{"compound": "amorphous InGaZnO4 of low density (4.75 g/cm³)", "system": "Zn atom (neighbours O at 1.96, 2.00, 2.01 and 2.02 Å; nearest metal Zn at 2.87 Å; 3.45 Å from the defect) at an O vacancy holding one H (charge 0; as H on metal; the missing O was bonded to 2 In and 1 Zn; nearest metals In at 2.1 Å, Zn at 2.5 Å, In at 2.5 Å, Zn at 2.6 Å and Zn at 3.7 Å)", "method": "LAK on r2SCAN geometries", "remark": "a learned potential made the glass; this form is never the stable one in HSE06", "net s spin on the atom (in its PAW sphere) [electrons]": 0.002, "net p spin on the atom (in its PAW sphere) [electrons]": 0.002, "net d spin on the atom (in its PAW sphere) [electrons]": 0.001}
{"compound": "amorphous In-Ga-Zn oxide (In:Ga:Zn = 2:3:1)", "system": "In atom (neighbours O at 2.09, 2.12, 2.15, 2.18, 2.32 and 2.36 Å; nearest metal In at 2.99 Å; 4.01 Å from the defect) at an O vacancy with one H 3.0 Å away (charge 0; as H on metal; the missing O was bonded to 2 In, 1 Ga and 1 Zn; the metals nearest to the vacant site are In at 1.9 Å, In at 2.0 Å, In at 2.6 Å, In at 2.9 Å and In at 3.4 Å)", "method": "r2SCAN", "remark": "a learned potential made the glass; the structure isn't a minimum in HSE06; this form is never the stable one in HSE06", "net s spin on the atom (in its PAW sphere) [electrons]": 0.002, "net p spin on the atom (in its PAW sphere) [electrons]": 0.000, "net d spin on the atom (in its PAW sphere) [electrons]": 0.000}
{"compound": "a-GaZnO (Ga:Zn = 1:2)", "system": "Zn atom (neighbours O at 1.91, 2.00 and 2.09 Å; nearest metal Zn at 2.61 Å; 2.27 Å from the defect) at an O vacancy holding one H (charge 0; as H on metal; the missing O was bonded to 1 Ga and 3 Zn; nearest metals Ga at 2.0 Å, Zn at 2.0 Å, Zn at 2.3 Å, Zn at 2.4 Å and Ga at 3.6 Å)", "method": "HSE06 on r2SCAN geometries", "remark": "a learned potential made the glass; this form is never the stable one in HSE06", "net s spin on the atom (in its PAW sphere) [electrons]": 0.076, "net p spin on the atom (in its PAW sphere) [electrons]": 0.068, "net d spin on the atom (in its PAW sphere) [electrons]": 0.009}
{"compound": "amorphous In-Ga-Zn-O (In:Ga:Zn = 10:1:1)", "system": "O atom (neighbours Ga at 1.85 Å (which has 4 O), In at 2.05 Å (4 O), In at 2.46 Å (6 O); 3.06 Å from the defect) at an O vacancy (charge +1; the missing O was bonded to 3 In; nearest metals In at 2.2 Å, In at 2.3 Å, In at 2.8 Å, Zn at 3.6 Å and In at 3.7 Å)", "method": "LAK on r2SCAN geometries", "remark": "a learned potential made the glass; it may ionize in a larger cell; this form is never the stable one in HSE06", "net s spin on the atom (in its PAW sphere) [electrons]": 0.005, "net p spin on the atom (in its PAW sphere) [electrons]": 0.056}
{"compound": "a-GaZnO (Ga:Zn = 1:1)", "system": "O atom (neighbours Ga at 1.84 Å (which has 3 O), Ga at 1.84 Å (4 O), Ga at 1.92 Å (5 O); 3.07 Å from the defect) at an O vacancy (charge +1; the missing O was bonded to 2 Ga and 1 Zn; nearest metals Ga at 1.6 Å, Ga at 2.0 Å, Zn at 2.4 Å, Zn at 3.1 Å and Zn at 3.2 Å)", "method": "HSE06 on r2SCAN geometries", "remark": "a learned potential made the glass; this form is never the stable one in HSE06", "net s spin on the atom (in its PAW sphere) [electrons]": 0.006, "net p spin on the atom (in its PAW sphere) [electrons]": 0.057}
{"compound": "a-GaZnO (Ga:Zn = 1:5)", "system": "O atom (neighbours Ga at 1.81 Å (which has 4 O), Zn at 1.93 Å (3 O), Zn at 1.96 Å (4 O); 2.93 Å from the defect) at an O vacancy (charge +1; the missing O was bonded to 1 Ga and 3 Zn; nearest metals Ga at 1.7 Å, Zn at 2.0 Å, Zn at 2.6 Å, Zn at 2.8 Å and Ga at 3.2 Å)", "method": "HSE06 on r2SCAN geometries", "remark": "a learned potential made the glass; this form is never the stable one in HSE06", "net s spin on the atom (in its PAW sphere) [electrons]": 0.003, "net p spin on the atom (in its PAW sphere) [electrons]": 0.037}
{"compound": "a-InGaO (In:Ga = 1:2)", "system": "O atom (neighbours Ga at 1.85 Å (which has 4 O), Ga at 1.86 Å (5 O), In at 2.20 Å (4 O); 3.64 Å from the defect) at an O vacancy holding one H (charge 0; as H on metal; the missing O was bonded to 1 In and 3 Ga; nearest metals Ga at 1.4 Å, Ga at 2.2 Å, In at 2.3 Å, Ga at 2.7 Å and Ga at 3.3 Å)", "method": "LAK on r2SCAN geometries", "remark": "a learned potential made the glass; it may ionize in a larger cell; this form is never the stable one in HSE06", "net s spin on the atom (in its PAW sphere) [electrons]": 0.008, "net p spin on the atom (in its PAW sphere) [electrons]": 0.033}
{"compound": "amorphous In-Ga-Zn-O (In:Ga:Zn = 3:1:1)", "system": "In atom (neighbours O at 2.10, 2.15, 2.16, 2.20, 2.25 and 2.32 Å; nearest metal In at 3.14 Å; 4.61 Å from the defect) at an O vacancy holding one H (charge 0; as H on metal; the missing O was bonded to 1 In and 3 Zn; nearest metals Zn at 2.0 Å, Zn at 2.0 Å, In at 2.2 Å, Zn at 2.8 Å and In at 3.0 Å)", "method": "HSE06 on r2SCAN geometries", "remark": "a learned potential made the glass; it may ionize in a larger cell; this form is never the stable one in HSE06", "net s spin on the atom (in its PAW sphere) [electrons]": 0.003, "net p spin on the atom (in its PAW sphere) [electrons]": 0.002, "net d spin on the atom (in its PAW sphere) [electrons]": 0.002}
{"compound": "amorphous In-Ga-Zn-O (In:Ga:Zn = 4:2:3)", "system": "In atom (neighbours O at 2.05, 2.06, 2.12, 2.22 and 2.22 Å; nearest metal Zn at 3.11 Å; 2.44 Å from the defect) at an O vacancy with one H 2.8 Å away (charge 0; as H on metal; the missing O was bonded to 2 In and 1 Ga; the metals nearest to the vacant site are Ga at 1.8 Å, Ga at 2.3 Å, In at 2.4 Å, Zn at 2.5 Å and In at 2.9 Å)", "method": "HSE06 on r2SCAN geometries", "remark": "a learned potential made the glass; it may ionize in a larger cell; this form is never the stable one in HSE06", "net s spin on the atom (in its PAW sphere) [electrons]": -0.001, "net p spin on the atom (in its PAW sphere) [electrons]": 0.000, "net d spin on the atom (in its PAW sphere) [electrons]": 0.001}
{"compound": "a-InGaO (In:Ga = 2:1)", "system": "O atom (neighbours Ga at 1.82 Å (which has 5 O), In at 2.08 Å (5 O), In at 2.27 Å (5 O); 3.35 Å from the defect) at an O vacancy with one H 2.7 Å away (charge 0; as H on metal; the missing O was bonded to 2 In and 2 Ga; the metals nearest to the vacant site are In at 1.9 Å, Ga at 2.1 Å, In at 2.2 Å, Ga at 2.5 Å and Ga at 3.6 Å)", "method": "HSE06 on r2SCAN geometries", "remark": "a learned potential made the glass; this form is never the stable one in HSE06", "net s spin on the atom (in its PAW sphere) [electrons]": 0.004, "net p spin on the atom (in its PAW sphere) [electrons]": 0.034}
{"compound": "a-InGaO (In:Ga = 3:1)", "system": "H atom (neighbours Ga at 1.54 Å (which has 3 O); nearest O at 2.26 and 2.53 Å) at an O vacancy with one H 3.9 Å away (charge 0; as H on metal; the missing O was bonded to 1 In and 2 Ga; the metals nearest to the vacant site are Ga at 1.4 Å, In at 2.2 Å, In at 2.5 Å, In at 2.6 Å and In at 3.6 Å)", "method": "HSE06 on r2SCAN geometries", "remark": "a learned potential made the glass; this form is never the stable one in HSE06", "net s spin on the atom (in its PAW sphere) [electrons]": 0.004}
{"compound": "a-GaZnO (Ga:Zn = 5:1)", "system": "O atom (neighbours Ga at 1.82 Å (which has 3 O), Zn at 1.93 Å (5 O), Ga at 2.00 Å (5 O); 3.63 Å from the defect) at an O vacancy holding one H (charge 0; as H on metal; the missing O was bonded to 3 Ga; nearest metals Ga at 1.8 Å, Ga at 1.9 Å, Ga at 2.5 Å, Ga at 3.0 Å and Zn at 3.0 Å)", "method": "LAK on r2SCAN geometries", "remark": "a learned potential made the glass; this form is never the stable one in HSE06", "net s spin on the atom (in its PAW sphere) [electrons]": 0.004, "net p spin on the atom (in its PAW sphere) [electrons]": 0.057}
{"compound": "amorphous In-Ga-Zn-O (In:Ga:Zn = 4:1:1)", "system": "Ga atom (neighbours O at 1.83, 1.90 and 1.94 Å; nearest metal In at 2.66 Å; 3.15 Å from the defect) with the most spin in its sphere at an O vacancy holding one H (charge 0; as H on metal; the missing O was bonded to 3 In; nearest metals In at 1.9 Å, In at 2.3 Å, In at 2.8 Å, In at 3.1 Å and Ga at 3.1 Å)", "method": "r2SCAN", "remark": "a learned potential made the glass; the structure isn't a minimum in HSE06; this form is never the stable one in HSE06", "net s spin on the atom (in its PAW sphere) [electrons]": 0.052, "net p spin on the atom (in its PAW sphere) [electrons]": 0.068, "net d spin on the atom (in its PAW sphere) [electrons]": 0.024}
{"compound": "a-InGaO (In:Ga = 1:5)", "system": "In atom (neighbours O at 2.09, 2.12, 2.12, 2.20, 2.22 and 2.62 Å; nearest metal Ga at 2.93 Å; 3.94 Å from the defect) at an O vacancy with one H 3.3 Å away (charge 0; as H on metal; the missing O was bonded to 3 Ga; the metals nearest to the vacant site are Ga at 1.4 Å, Ga at 1.8 Å, Ga at 2.2 Å, Ga at 3.2 Å and Ga at 3.6 Å)", "method": "r2SCAN", "remark": "a learned potential made the glass; this form is never the stable one in HSE06", "net s spin on the atom (in its PAW sphere) [electrons]": 0.001, "net p spin on the atom (in its PAW sphere) [electrons]": 0.000, "net d spin on the atom (in its PAW sphere) [electrons]": 0.000}
{"compound": "amorphous In-Ga-Zn oxide (In:Ga:Zn = 3:2:1)", "system": "In atom (neighbours O at 2.06, 2.16, 2.21, 2.29, 2.35, 2.40 and 2.48 Å; nearest metal Zn at 2.88 Å; 4.09 Å from the defect) at an O vacancy holding one H (charge 0; as H on metal; the missing O was bonded to 4 In; nearest metals In at 2.1 Å, In at 2.1 Å, In at 2.1 Å, In at 2.6 Å and In at 2.9 Å)", "method": "HSE06 on r2SCAN geometries", "remark": "a learned potential made the glass; it may ionize in a larger cell; this form is never the stable one in HSE06", "net s spin on the atom (in its PAW sphere) [electrons]": 0.004, "net p spin on the atom (in its PAW sphere) [electrons]": 0.002, "net d spin on the atom (in its PAW sphere) [electrons]": 0.001}
{"compound": "a-InGaO (In:Ga = 1:1)", "system": "Ga atom (neighbours O at 1.85, 1.85, 1.93 and 1.96 Å; nearest metal In at 3.05 Å; 1.97 Å from the defect) at an O vacancy with one H 3.2 Å away (charge 0; as H on metal; the missing O was bonded to 1 In and 2 Ga; the metals nearest to the vacant site are In at 1.6 Å, Ga at 2.0 Å, Ga at 2.7 Å, Ga at 3.5 Å and In at 3.7 Å)", "method": "LAK on r2SCAN geometries", "remark": "a learned potential made the glass; this form is never the stable one in HSE06", "net s spin on the atom (in its PAW sphere) [electrons]": 0.004, "net p spin on the atom (in its PAW sphere) [electrons]": 0.017, "net d spin on the atom (in its PAW sphere) [electrons]": 0.012}